DFT results

| formula | symmetry | system | functional | remark | result |
|---|---|---|---|---|---|
| tantalum disulfide | R$\bar{3}$m | - | LAK | - | electronic DOS in a window of about ±0.4 eV centered on the Fermi energy 0.453 states/eV per atom |
| Cd$_{5}$PbS$_{3}$Te$_{3}$ | Cm | V$_\text{Te}$[0] defect (next to 2 Cd and 2 Pb), supercell size: 36 atoms, reference: pure elements | LDA | doubtful: it includes the strain energy of another functional's geometry | defect formation energy 1.72 eV |
| Zn$_{10}$Cu$_{2}$Sc | P$\bar{1}$ | B$_\text{i}$[0] defect, 26-atom simulation cell | r²SCAN | - | electronic DOS in a window of about ±0.4 eV centered on the Fermi energy 0.236 states/eV per atom |
| KMnCl3 | P4/mbm | - | PBEsol+SOC | not the ground state | total magnetic moment per atom 1.00 μB/atom |
| GaRu$_{5}$Ti$_{4}$ | P4/mmm | - | PET-OMat-S (machine-learned potential) | - | G$_{H}$ 102.3 GPa; isotropic Young's modulus in the Voigt–Reuss–Hill (VRH) scheme 262.7 GPa; second-order elastic constant C$_{11}$ 378.5 GPa; second-order elastic constant C$_{12}$ 117.9 GPa; second-order elastic constant C$_{13}$ 114.3 GPa; second-order elastic constant C$_{33}$ 374.6 GPa |
| LaNiGe3 | I4mm | - | r²SCAN | - | electronic DOS in a window of about ±0.2 eV centered on the Fermi energy 0.232 states/eV per atom |
| Zn$_{2}$BeS$_{3}$ | Imm2 | - | HSE06 | - | calculated largest gap near E$_{F}$ 4.122 eV; calculated ε(lowest unoccupied) − ε(highest occupied) 4.122 eV |
| CaMg5P4 | P-3m1 | (11-20) surface, 4.2 Å film | BEEF-vdW | - | E$_{vac}$ − E$_{VBM}$ 4.72 eV |
| Pd$_{5}$Se$_{2}$ | C2/c | (0 0 1) slab, film thickness 10.9 Å | PBEsol | - | electronic DOS in a window of about ±0.2 eV centered on the Fermi energy 0.530 states/eV per atom |
| Co$_{5}$Si | P4/mmm | (1 0 1) slab, film thickness 9.9 Å | mBEEF | - | workfunction 4.50 eV |
| FeIr3Rh12 | P4/mmm | Ag substituting for Rh (site 1 of 5), 8.33% Ag | PBEsol | - | electronic DOS in a window of about ±0.4 eV centered on the Fermi energy 1.214 states/eV per atom; spin polarization P close to the Fermi level -1.70 %; total magnetization of the cell 3.747 μ_B; maximum spin magnetic moment on a single atom 3.082 μ_B |
| Ag$_{5}$Zr | P4/mmm | Cd$_\text{Ag}$ defect (site 3 of 3), sublattice concentration 1/20 | rMS-RPBEl | - | electronic DOS in a window of about ±0.4 eV centered on the Fermi energy 0.496 states/eV per atom |
| Co4ZnAl5 | P4/mmm | (110) surface, 8.0 Å film | BEEF-vdW | doubtful: it includes the strain energy of another functional's geometry | surface energy σ 1.80 J/m² |
| WTi$_{6}$O$_{12}$ | R$\bar{3}$ | - | r2SCAN+D3(BJ) | - | total magnetic moment per atom 0.32 μB/atom |
| NaCsPH | P3m1 | - | r²SCAN | - | cell volume per atom 27.6 Å^3/atom |
| TbNaS$_{2}$ | R$\bar{3}$m | - | r²SCAN | - | maximum spin magnetic moment on a single atom 5.942 μ_B |
| Cu$_{5}$AgNi | R3m | (11$\bar{2}$0) slab, film thickness 5.2 Å | r²SCAN | - | surface energy σ 1.61 J/m² |
| Bi$_{3}$Sn$_{3}$Cu$_{5}$Au | P3m1 | Au$_\text{i}$[0] defect, 36-atom simulation cell | r²SCAN | - | electronic DOS in a window of about ±0.4 eV centered on the Fermi energy 0.366 states/eV per atom |
| tricalcium aluminate | I4/mmm | (1 0 1) slab, film thickness 3.6 Å | r2SCAN+D4 | - | surface energy σ 1.19 J/m² |
| InAuSc | P$\bar{6}$2m | V$_\text{Au}$[0] defect (next to 3 In and 6 Sc), 27-atom simulation cell | optB88-vdW | - | electronic DOS in a window of about ±0.4 eV centered on the Fermi energy 0.503 states/eV per atom |
| Rh$_{6}$Mg$_{2}$C | Fm$\bar{3}$m | - | PBEsol | - | calculated E$_{gap}$ 0.00 eV |
| TaAl | P63/mmc | neutral Ta vacancy, 36-atom cell | SCAN+rVV10 | - | electronic DOS in a window of about ±0.4 eV centered on the Fermi energy 0.581 states/eV per atom |
| HfSc$_{2}$Mg | P4/mmm | (1 1 0) slab, film thickness 6.8 Å | r²SCAN | - | electronic DOS in a window of about ±0.2 eV centered on the Fermi energy 1.430 states/eV per atom |
| Hf4SnSe9Te | Cm | - | rVV10 | - | electronic DOS in a window of about ±0.4 eV centered on the Fermi energy 0.199 states/eV per atom |
| Mg$_{9}$Si$_{5}$ | P6$_{3}$/m | - | r2SCAN+D3(BJ) | - | heat of formation -0.14 eV per atom |
| MgLaNiAl | - | (110) film, about 8 Å thick (on the ordered crystal's own axes), with In for the outermost Al | HSE06 | - | calculated E$_{gap}$ 0.00 eV |
| VTi$_{2}$Zr$_{2}$C$_{5}$ | R$\bar{3}$m | Si$_\text{C}$ defect (next to 3 Ti and 3 Zr), sublattice concentration 1/20 | r²SCAN | - | cell length a 3.184 angstrom; unit cell dimension c 38.71 angstrom; average distance from the dopant site to its 6 nearest neighbors 2.418 angstrom; volumetric strain based on volume per atom 2.584 % |
| HgCd$_{5}$S$_{6}$ | P2 | Cl$_\text{S}$ defect (next to 4 Cd), sublattice concentration 1/12 | r²SCAN | - | substitutional energy 0.48 eV |
| ZrRhAg2 | I4/mmm | (100) surface, 7.6 Å film | PBEsol | - | electronic DOS in a window of about ±0.2 eV centered on the Fermi energy 0.527 states/eV per atom |
| NiRu$_{3}$Mo$_{2}$ | P3m1 | (11$\bar{2}$0) slab, film thickness 8.1 Å | HSE06 | doubtful: it includes the strain energy of another functional's geometry | surface energy σ 2.84 J/m² |
| Sb4Te3 | R-3m | Bi substituting for Sb (6-fold site), 1 in 28 | HSE06 | doubtful | calculated largest gap near E$_{F}$ 0.280 eV; calculated ε(lowest unoccupied) − ε(highest occupied) 0.280 eV |
| B2 AlIr | Pm$\bar{3}$m | - | HSE06 | - | electronic DOS in a window of about ±0.4 eV centered on the Fermi energy 0.188 states/eV per atom |